TM predicts that a neutral Se vacancy in a sheet of AgSeO3 (20-atom cell) (remark: doubtful) has an E_vac − EF of 6.2 eV. PBEsol+D3 gives the (11-20) CsCO3 surface in R-3c (thickness t = 5.9 Å) an E_vac − EF of 5.4 eV. r2SCAN predicts that the (110) PtCoSi surface in F-43m (thickness t = 3.9 Å) has an E_vac − EF of 5.0 eV. TASK gives a (010) film of ordered InP0.8Sb0.2 (roughly 11 Å in thickness, a {110} face of the cubic parent, outermost phosphorus substituted with nitrogen) (remark: doubtful) an E_vac − EF of 4.1 eV. r2SCAN predicts that the (110) ZnAgZr4 surface in P4/mmm (thickness t = 6.9 Å) has an E_vac − EF of 4.0 eV. HSE06 gives the (11-20) AlCu2Ca surface in R3m (thickness t = 6.3 Å) an E_vac − EF of 3.5 eV. HISS predicts that a (10-10) film of Nb4V2C3 (about 9 Å thick ({11-20} on the underlying hexagonal axes), with Hf for the outermost Nb) has an E_vac − EF of 3.0 eV. r²SCAN+rVV10 gives the (001) Zn5MnHf6 surface in Immm (thickness t = 6.8 Å) an E_vac − EF of 4.6 eV. PBEsol predicts that a (001) film of Ag8Y3 (film thickness ~11 Å, {210}-oriented with respect to the parent cubic axes) has an E_vac − EF of 4.1 eV. r2SCAN predicts that the (11-20) Zr2BTe surface in P63/mmc (thickness t = 9.0 Å) has an E_vac − EF of 4.0 eV. HISS predicts that the (10-10) InPd2Sr surface in P63/mmc (thickness t = 7.9 Å) has an E_vac − EF of 3.2 eV. PBEsol predicts that the (111) cubic titanium trialuminide surface (thickness t = 4.6 Å) has an E_vac − EF of 4.4 eV. PBEsol predicts that the (11-20) AuNi2PtSc4 surface in R-3m (thickness t = 4.6 Å) has an E_vac − EF of 3.4 eV. r2SCAN gives the (001) surface of Sc3SiSe2 in Immm (11.5 Å film) an E_vac − EF of 3.0 eV. v2-sregTM gives the (11-20) NiZrSi surface in P63mc (thickness t = 8.0 Å) an E_vac − EF of 4.2 eV. vdW-DF3-opt2 gives the (001) Pd2Te surface in I4/mmm (thickness t = 12.3 Å) an E_vac − EF of 4.8 eV. HSE06 gives the (100) CrNb4N5 surface in I4/m (thickness t = 6.9 Å) an E_vac − EF of 3.0 eV. HISS predicts that the (100) Ru3Cr surface in Imm2 (thickness t = 4.0 Å) has an E_vac − EF of 4.2 eV. N12 gives the (10-10) Pd5Mo surface in P-62m (thickness t = 4.1 Å) an E_vac − EF of 4.6 eV. vdW-DF-cx predicts that the (110) Pt8Ru surface in I4/mmm (thickness t = 17.6 Å) has an E_vac − EF of 5.6 eV. mBEEF gives the (110) AgCoHf4 surface in P4/mmm (thickness t = 8.9 Å) (remark: doubtful) an E_vac − EF of 3.9 eV. LDA predicts that the (100) CoYGe2 surface in Cmcm (thickness t = 8.2 Å) has an E_vac − EF of 3.8 eV. r2SCAN gives the (11-20) Cu4Ag2Ni surface in R3m (thickness t = 6.6 Å) an E_vac − EF of 4.3 eV. r2SCAN predicts that the (001) Rh4MgGe6 surface in I-42m (thickness t = 13.6 Å) has an E_vac − EF of 5.1 eV. HSEsol predicts that the (001) surface of Ni2Cu in C2/c (6.1 Å film) (remark: doubtful: the cells may be in different spin or electronic states, so their differences needn't come from the stated change) has an E_vac − EF of 4.4 eV. PBEsol predicts that the (010) surface of Y3Au2Ge4 in C2/m (4.4 Å film) has an E_vac − EF of 4.2 eV. r2SCAN predicts that the (101) surface of TiTa4Mo5 in P4/mmm (9.4 Å film) has an E_vac − EF of 3.9 eV. PBEsol predicts that the (010) Al2GaCa2 surface in C2/m (thickness t = 4.5 Å) has an E_vac − EF of 3.2 eV. HSE06 predicts that the (101) PdRh4Ta5 surface in P4/mmm (thickness t = 5.6 Å) has an E_vac − EF of 4.2 eV. SOGGA gives a (001) film of Cu2NiTi (thickness ≈ 10 Å, indexed as {001} in the underlying tetragonal cell, Al substituted for the outermost Cu) an E_vac − EF of 3.3 eV. r2SCAN predicts that the (001) Pd3Ta surface in P21/m (thickness t = 9.0 Å) has an E_vac − EF of 4.8 eV. HISS gives the (110) Al4Cu3Mn surface in P4/mmm (thickness t = 4.1 Å) an E_vac − EF of 4.3 eV.